1. one calcium atom on free-standing monolayer 1H-MoSe₂ with a vacancy of one molybdenum and all its six selenium neighbours, where it lands: r²SCAN+rVV10 QB(Ca) 1.48 e, Hirshfeld spin moment of Ca 0.03 μ_B, net spin moment 2 μ_B, minimum Ca–Se distance 3.09 Å, minimum Ca–Mo distance 3.50 Å
2. Ca atom inserted into amorphous Zr₂Al₂O₇, charge +2, mean over cells' lowest sites: r2SCAN (remark: a learned potential made the glass) QB(Ca) 1.58 e, net spin moment 0.0 μ_B
3. Ag [Fm3̄m], Ca_{Ag}: r2SCAN net Bader charge of calcium 1.35 e, atomic magnetic moment of calcium 0 μ_B, defect relaxation volume 10.1 Å³, minimum Ca-Ag distance 2.98 Å
4. rhombohedral LaAlO3 [R-3c], Ca on La's site next to F on O's site, charge 0, atom: Ca with 1 F at 2.51 Å, 11 O at 2.52 to 2.87 Å and 2 Al at 3.15 Å, part of the defect: r2SCAN ground-state q_Bader(Ca) 1.62 e